Simulation summary

* Mg₃Y₆CuNi₂ (space group Cmmm): AM05 calculated band gap 0.0 eV
* HfCuGa (space group Immm): DFT-r2SCAN formation energy -0.4 eV/atom
* Be₂Mg₂Se₃Te (space group R3m), under uniaxial strain of +1% in the [11̄00] direction: MACE-MPA-0 (machine-learned potential) energy relative to the unstrained cell 0.403 meV/atom, uniaxial stress, positive in tension 0.550 GPa
* MnNbPt2 (space group P4/mmm): PBEsol+DMFT largest lasting moment of a d shell in the paramagnet 2.391 μB, largest instantaneous moment of a d shell 2.965 μB
* HfTi₂Zn₃ (space group P3̄m1): DFT-PBEsol calculated band gap 0.0 eV
* RuPt₂Al₄ (space group R3̄m), under uniaxial strain of +2% in the [0001] direction: PET-OMAD-S (machine-learned potential) (remark: without LO-TO splitting) highest zone-center phonon frequency 344 cm-1
* Ge₂CdS₂Te (space group P3m1): PET-OMAD-S (machine-learned potential) (remark: without LO-TO splitting) highest zone-center phonon frequency 229 cm-1
* ZrAgCd₂ (space group P4/mmm): DFT-PBEsol volume 20 Å³/atom